Computed values

According to r²SCAN+rVV10, a (0001)-oriented surface of 1T-PtSe2 (outermost layer Se, subsurface Pt) has a cleavage energy Ecl of 24.6 meV/Å² and an isotropic surface stress f (tensile positive) of 0.7 N/m.
According to r²SCAN+rVV10, a (0001)-oriented surface of InSiSe3 (P-31m) (outermost layer 3 Se, subsurface Si) has a cleavage energy Ecl of 17.5 meV/Å² and an isotropic surface stress f (tensile positive) of 0.0 N/m.
According to r²SCAN+rVV10, the (001) surface of ZnC4N6 (Pnma) (ending in N (out of C2N) over 2 C (out of C2N) and N) has a cleavage energy Ecl of 13.4 meV/Å² and an isotropic surface stress f (tensile positive) of -0.1 N/m.
At the r²SCAN+rVV10 level, a (0001)-oriented surface of trigonal Ge2Sb2Te5 (outermost layer Te, subsurface Sb) shows a cleavage energy Ecl of 20.1 meV/Å² and an isotropic surface stress f (tensile positive) of 0.2 N/m.
At the r²SCAN+rVV10 level, the (001) surface of VTe2 (C2/m) (ending in Te over V) shows a cleavage energy Ecl of 24.8 meV/Å² and an isotropic surface stress f (tensile positive) of 0.8 N/m.
According to r²SCAN+rVV10, a (001)-oriented surface of NiPS3 (C2/m) (outermost layer 3 S, subsurface P) has a cleavage energy Ecl of 19.6 meV/Å² and an isotropic surface stress f (tensile positive) of 0.0 N/m.
At the r²SCAN+rVV10 level, the (0001) surface of ZrS2 (R-3m) (ending in S over Zr, S and S) shows a cleavage energy Ecl of 17.5 meV/Å² and an isotropic surface stress f (tensile positive) of 0.0 N/m.
At the r²SCAN+rVV10 level, a (001)-oriented surface of anorpiment (As2S3) (P-1) (outermost layer S, subsurface As, S, As, S and S) shows a cleavage energy Ecl of 19.3 meV/Å² and an isotropic surface stress f (tensile positive) of 0.0 N/m.